Calculated properties

crystal  method  result
B_Si at the a-Ti0.50Si0.50/Si contact (plane 3, site 1, 4 Si neighbours, sample 20)  a tunnelling model on r2SCAN (our DFT code, unrelaxed)  log10 of the contact resistivity in Ω cm² -9.38
selenium dopant occupying silicon site 2 (surrounded by 2 Ti, 1 Ge and 2 Si) in the film of an a-Ti0.50(Si,Ge)0.50-on-Si0.5Ge0.5 contact (wide sample 1)  PET-MAD (a learned potential, unrelaxed)  segregation energy from the bulk -2.15 eV
oxygen on the (0001) face of cobalt after a 10-langmuir dose of O2 at 300 K  kinetic Monte Carlo on r2SCAN (VASP)  oxygen coverage 0.24 ML
Mo Σ5(310) GB + C_i (site 1, ×2 cell)  PET-MAD (a learned potential, grain ang: 18, relaxed ang: 13)  segregation energy per defect -2.30 eV; excess volume 0.320 Å